Calculated properties

- TaNi$_6$Sb (P4/mmm): HSE06 lowest zone-center optical phonon frequency (negative if imaginary) 106.2 cm⁻¹
- Ca2CoBiO6 (C2/m): PET-OMat-S (machine-learned potential) lowest zone-center optical phonon frequency (negative if imaginary) -53.16 cm⁻¹
- Li$_9$Mg$_2$GeO$_3$ (P$\bar{3}$m1): PBEsol lowest zone-center optical phonon frequency (negative if imaginary) 41.11 cm⁻¹
- UReB$_3$ (P6$_3$/mmc), ε_[11$\bar{2}$0] = +2.4%, uniaxial: r2SCAN lowest zone-center optical phonon frequency (negative if imaginary) 120.4 cm⁻¹
- TiPt$_2$Al (P4/mmm), biaxially strained by -3% in the (001) plane, cell otherwise fixed: rev-vdW-DF2 lowest zone-center optical phonon frequency (negative if imaginary) 87.47 cm⁻¹
- YAuZn$_2$Ge (I4mm): PET-OMat-S (machine-learned potential) lowest zone-center optical phonon frequency (negative if imaginary) 61.72 cm⁻¹
- La2TbAg (Imm2): MACE-MPA-0 (machine-learned potential) (remark: not the ground state) lowest zone-center optical phonon frequency (negative if imaginary) 12.14 cm⁻¹
- SrGa$_2$ (P6/mmm), ε_[1$\bar{1}$00] = +3%, uniaxial: PBEsol lowest zone-center optical phonon frequency (negative if imaginary) 72.87 cm⁻¹
- Zr$_3$In$_2$ (R$\bar{3}$m): PET-OMat-S (machine-learned potential) lowest zone-center optical phonon frequency (negative if imaginary) 87.72 cm⁻¹
- Hg$_2$Zn$_3$Se$_4$Te (R3m): SevenNet-l3i5 (machine-learned potential) lowest zone-center optical phonon frequency (negative if imaginary) 20.03 cm⁻¹
- Pd$_5$AuBi$_4$ (Immm): MACE-MPA-0 (machine-learned potential) lowest zone-center optical phonon frequency (negative if imaginary) 13.29 cm⁻¹
- Nb$_3$Hf$_2$Ta$_3$C$_8$ (P2/m): PBEsol lowest zone-center optical phonon frequency (negative if imaginary) 101.7 cm⁻¹
- PbZrSe$_3$ (Pnma): PET-OMAD-S (machine-learned potential) lowest zone-center optical phonon frequency (negative if imaginary) 16.80 cm⁻¹
- BiO$_2$ (C2/c): PBEsol lowest zone-center optical phonon frequency (negative if imaginary) 52.08 cm⁻¹, average high-frequency dielectric constant 7.512, static refractive index n(0) averaged over directions 2.741
- Mn$_3$Pt$_2$Fe$_3$ (R$\bar{3}$m): MACE-MPA-0 (machine-learned potential) (remark: not the ground state) lowest zone-center optical phonon frequency (negative if imaginary) 62.93 cm⁻¹
- SnNbPt$_2$Se$_8$ (P2/m): rVV10 lowest zone-center optical phonon frequency (negative if imaginary) -88.17 cm⁻¹
- Fe3Au8 (C2/m): EAM (force field) lowest zone-center optical phonon frequency (negative if imaginary) 44.91 cm⁻¹
- Lu3PBi2 (P-3m1): SevenNet-0 (machine-learned potential) lowest zone-center optical phonon frequency (negative if imaginary) 48.54 cm⁻¹
- C5H8N4O4 (Cc), at 2 GPa: SevenNet-0+D3(BJ) (machine-learned potential) lowest zone-center optical phonon frequency (negative if imaginary) 70.33 cm⁻¹
- NbWAl$_{10}$ (P312): PET-OMat-S (machine-learned potential) lowest zone-center optical phonon frequency (negative if imaginary) 134.1 cm⁻¹
- PbSiP2 (I-42d): PBEsol lowest zone-center optical phonon frequency (negative if imaginary) 47.96 cm⁻¹
- Sr2GeTe4 (P21/m): PBEsol lowest zone-center optical phonon frequency (negative if imaginary) -43.98 cm⁻¹
- Pb4Sn4SeTe7 (R3m): MACE-MPA-0 (machine-learned potential) lowest zone-center optical phonon frequency (negative if imaginary) 19.54 cm⁻¹
- TaW$_7$ (I4/mmm): r2SCAN lowest zone-center optical phonon frequency (negative if imaginary) 129.5 cm⁻¹